compound; space group; system; method; remark; result
ZrMoSe4; Cm; -; HSE06+D3(BJ); -; electronic density of states near the Fermi level (within about 0.4 eV) 0.344 states/eV per atom
HfTi2AlN; Cmcm; -; GGA-PBEsol; -; mean atomic volume 14.5 Å³/atom
Hf4ZnSn; P4/mmm; 1/1 superlattice; GGA-PBEsol; -; E_f -0.21 eV per atom
Mg2NiAl; P63/mmc; -; r2SCAN-L; doubtful: it includes the strain energy of another functional's geometry; E_f -0.24 eV per atom
ScSF; P4/nmm; -; DFT-LDA; -; hole effective mass mh* harmonically averaged over directions 0.490 mₑ
Cu2AlB2; Cmmm; -; r2SCAN-L; doubtful: it includes the strain energy of another functional's geometry; E_f 0.20 eV per atom
ordered TaZrInAl0.5Ga0.5; P4mm; 3/3 superlattice; GGA-PBEsol; -; calculated Eg 0.00 eV
ordered KBr0.5Cl0.5; P4/mmm; 1/1 superlattice; GW (G0W0@HSE06); -; calculated Eg 7.82 eV
ordered IrSnSe0.5S0.5; Pc; 2/2 superlattice; r²SCAN; -; E_f -0.48 eV per atom
Mg4NiPdAl2; P-6m2; 1/1 superlattice; r²SCAN; -; E_f -0.36 eV per atom
ordered MgPtAl0.5Ga0.5; P-3m1; 2/2 superlattice; r²SCAN; -; mean atomic volume 16.0 Å³/atom
ordered PtGeTe0.5Se0.5; P21; 2/2 superlattice; HSE; -; calculated Eg 0.56 eV